Computed values

r2SCAN+rVV10 run on TiNbTe4 (P2/m, #10) finished: average interband contribution to Im(ε) in the 800–2500 nm range = 17
r²SCAN run on MgNi5Ga2 (I4/mmm, #139) finished: interband ε2 at 0.5 eV = 63, interband ε2 at 0.75 eV = 39, interband ε2 at 1 eV = 26, interband ε2 at 1.25 eV = 20, interband ε2 at 1.5 eV = 18, interband ε2 at 2 eV = 15
r²SCAN run on apatite-type Ba5Os3O15Cl finished: elastic modulus c11 = 92.9 GPa, elastic modulus c12 = 39.8 GPa, elastic modulus c13 = 37.6 GPa, elastic modulus c33 = 86.5 GPa, elastic modulus c44 = 21.4 GPa
r2SCAN+rVV10 run on C12H16Cl3Cu3N4 (P-1) finished: E_form = -0.17 eV per atom
r2SCAN+U+rVV10 run on Na6VBr8 (Fm-3m, #225) finished: m(V) = 2.62 μB
r²SCAN run on Hf2VS4 (C2/m, #12) (remark: metallic, and in good metals electrons carry most of the heat) finished: bulk modulus divided by modulus of rigidity = 1.52, longitudinal sound velocity vL = 4.88 km/s, shear sound velocity = 2.89 km/s, average sound velocity = 3.20 km/s, θD = 359 K, minimum phonon thermal conductivity = 0.84 W/m·K
r²SCAN run on CaMgCu2Si2 (P-3m1, #164) finished: main component Vzz of the EFG tensor at Si = 4.35 ×10²¹ V/m², electric field gradient asymmetry η at the silicon nucleus = 0.00
r²SCAN run on Pt2AlCrO8 (Immm, #71) finished: average atomic basin volume of platinum from Bader analysis = 11.6 Å³, average atomic basin volume of aluminum from Bader analysis = 3.3 Å³, average atomic basin volume of chromium from Bader analysis = 6.9 Å³, average atomic basin volume of oxygen from Bader analysis = 10.8 Å³